First-principles data

Compound & Symmetry & Method & Bulk modulus [GPa] \\
\hline
BaMgPb intermetallic & No. 129 & DFT-r2SCAN & 31 \\
CdGa2Se2Te2 & P1 & DFT-PBEsol & 33 \\
BeZn2Te3 (beryllium zinc telluride) & No. 156 & DFT-PBEsol & 53 \\
Ba6PdAg5 & Cmmm & DFT-PBEsol & 29 \\
Co2Pt3 intermetallic & No. 69 & EAM (force field) & 248 \\
CsLu2Br7 (cesium lutetium bromide) & No. 65 & PET-OMat-S (machine-learned potential) & 27 \\
CdZn3Se3Te & P3m1 & PET-OMat-S (machine-learned potential) & 46 \\
ordered Ta0.5Nb0.5W0.5Mo1.5 & No. 11 & SevenNet-l3i5 (machine-learned potential) & 231 \\
strontium gallate (SrGa2O4) & No. 227 & DFT-HSE06 & 155 \\
Hf8FeCoZn2 & I4/mmm & DFT-r2SCAN & 124 \\
ordered Mg0.25Cd0.25Zn0.5Se & No. 8 & PET-OMat-S (machine-learned potential) & 50 \\
copper(II) tantalate (CuTa2O6) & No. 44 & DFT-PBEsol & 169 \\
TaAu5 intermetallic & No. 38 & DFT-PBEsol & 187 \\
ordered LiSi0.5Ge1.5As3 & No. 1 & DFT-PBEsol & 48 \\
Cu5AgSn2Sb2 (copper silver tin antimonide) & No. 6 & PET-OMat-S (machine-learned potential) & 80 \\
Sc2Pt5Zn intermetallic & No. 55 & DFT-PBEsol & 203 \\